- silicon-rich hydrogenated amorphous silicon nitride (SiN:H) with 13% H (modelled as Si52N56H16), reaction Si-Si + HCl → Si-Cl + H-Si of one molecule with one Si-Si bond, at one 2.44 Å bond picked as typical, with the attacked Si bonded to 3 N and 1 Si, and the leaving Si to 3 N and 1 Si at angles of 90°, 114° and 119° to the bond: transition-state theory on r2SCAN+rVV10 (remark: not checked against measurements; the glass is a bond-switching model; may be several orders of magnitude too high; no tunnelling or back reaction) log₁₀ of the elementary-step rate constant in s⁻¹ once the molecule has reached the bond, at 25 °C 12.4, log10(r/s⁻¹) for the per-bond rate r at 25 °C and an equilibrium gas pressure of 1 bar -61.9
- oxygen ingress at the Si/Ti-terminated (210) face of TiSi, axes b < c < a, 1.0 O atoms/nm², from its most stable site on the surface to that up to 2.15 Å deep: rev-vdW-DF2 + harmonic transition-state theory (remark: not checked against measurements) lg(k/s⁻¹) at 200 °C -8.4, lg(k/s⁻¹) at 300 °C -4.7, lg(k/s⁻¹) at 400 °C -2.1
- outward diffusion of B at the Al-terminated γ-TiAl(110) surface, indices of the four-atom cell, 1.5 B atoms/nm², from its most stable site up to 2.15 Å deep to that on the surface: r2SCAN+rVV10 + harmonic transition-state theory on rescaled rev-vdW-DF2 geometries and vibrations (remark: not checked against measurements; the slab may have a lower magnetic state) lg(k/s⁻¹) at 200 °C -6.8, lg(k/s⁻¹) at 300 °C -3.3, lg(k/s⁻¹) at 400 °C -0.8
- outward diffusion of B at the Rh(100) surface, 1.7 B atoms/nm², from its most stable site up to 2.15 Å deep to that on the surface: rev-vdW-DF2 + harmonic transition-state theory (remark: not checked against measurements) lg(k/s⁻¹) at 200 °C 11.3, lg(k/s⁻¹) at 300 °C 11.7, lg(k/s⁻¹) at 400 °C 12.0
- inward diffusion of F at the Cu(100) surface, the most weakly bound atom of an adsorbed layer of 10.2 F atoms/nm² (6 per cell), with the others left on the surface, from its most stable site on the surface to that 2.15 to 4.3 Å deep: r2SCAN+rVV10 + harmonic transition-state theory on rescaled rev-vdW-DF2 geometries and vibrations (remark: not checked against measurements; a lower route may have been missed; rough, as the saddle is mainly a motion of other atoms; the saddle leads to a state with another adatom moved) lg(k/s⁻¹) at 200 °C -19.0, lg(k/s⁻¹) at 300 °C -13.6, lg(k/s⁻¹) at 400 °C -9.7
- a-SiO2 (normal density, bond-switching model), reaction Si-O + H2 → Si-H + H-O of one molecule with one Si-O bond, attack at the Si of one SiO4 unit, 1.62 Å bond taken as typical, leaving O shared by 2 Si with a bridging angle of 127°: transition-state theory on r2SCAN+rVV10 (remark: not checked against measurements; the glass is a bond-switching model; may be several orders of magnitude too high; no tunnelling or back reaction) log₁₀ of the elementary-step rate constant in s⁻¹ once the molecule has reached the bond, at 25 °C -34.8, log10(r/s⁻¹) for the per-bond rate r at 25 °C and an equilibrium gas pressure of 1 bar -39.8
- diffusion of subsurface B toward the stepped Ir(211) surface, 1.4 B nm⁻², initial state: lowest-energy site 2.15–4.3 Å deep, final state: lowest-energy site ≤ 2.15 Å deep: r2SCAN+rVV10 + harmonic transition-state theory on rescaled rev-vdW-DF2 geometries and vibrations (remark: not checked against measurements) lg(k/s⁻¹) at 200 °C -4.4, lg(k/s⁻¹) at 300 °C -1.3, lg(k/s⁻¹) at 400 °C 0.9
- phosphorus ingress at the Si/Ti-terminated (0001) face of Ti5Si3, 2.1 P atoms per nm², from the lowest-energy adsorption site to the lowest-energy subsurface site at depth ≤ 2.15 Å: rev-vdW-DF2 + harmonic transition-state theory (remark: not checked against measurements) lg(k/s⁻¹) at 200 °C -11.3, lg(k/s⁻¹) at 300 °C -7.2, lg(k/s⁻¹) at 400 °C -4.2
- outward migration of hydrogen at W(100), 1.2 H/nm², subsurface (≤ 2.15 Å deep) → surface, most stable site of each, w/o tunneling: r2SCAN+rVV10 + harmonic transition-state theory on rescaled rev-vdW-DF2 geometries and vibrations (remark: the same calculation in rev-vdW-DF2 missed its lab check; almost no barrier, so only a formal rate) lg(k/s⁻¹) at 200 °C 13.0, lg(k/s⁻¹) at 300 °C 13.1, lg(k/s⁻¹) at 400 °C 13.1
- H out-diffusion at the Mo/Si-terminated (110) face of tetragonal MoSi2, 9.3 H atoms per nm² adsorbed (5 per cell), weakest-bound atom only, from its most stable site no deeper than 2.15 Å to the most stable adsorption site, remaining H left on the surface, over-the-barrier only: rev-vdW-DF2 + harmonic transition-state theory (remark: not checked against measurements) lg(k/s⁻¹) at 200 °C 10.9, lg(k/s⁻¹) at 300 °C 11.3, lg(k/s⁻¹) at 400 °C 11.6
- non-crystalline In2O3, reaction In-O + H2 → In-H + H-O of one molecule with one In-O bond, at one representative 2.11 Å In–O bond, attacked In coordinated by 5 O, leaving O by 4 In at 99°, 117° and 126° to that bond: transition-state theory on r2SCAN+rVV10 (remark: not checked against measurements; a learned potential made the glass; other bonds change too; may be several orders of magnitude too high; the search is unsure in glasses with a metal; reducing the cations instead may be far more favourable; no tunnelling or back reaction) log₁₀ of the elementary-step rate constant in s⁻¹ once the molecule has reached the bond, at 25 °C 8.6, log10(r/s⁻¹) for the per-bond rate r at 25 °C and an equilibrium gas pressure of 1 bar -23.1
- inward hopping of F at the Al termination of Al3Ti(110), adsorbed fluorine at 5.7 atoms per nm² (4 per cell), only the most loosely bound atom leaving the adlayer, from its most favorable surface site to its most favorable site at most 2.15 Å below the surface: BEEF-vdW + harmonic transition-state theory on rescaled rev-vdW-DF2 geometries and vibrations (remark: not checked against measurements; a lower route may have been missed) lg(k/s⁻¹) at 200 °C -18.8, lg(k/s⁻¹) at 300 °C -13.3, lg(k/s⁻¹) at 400 °C -9.4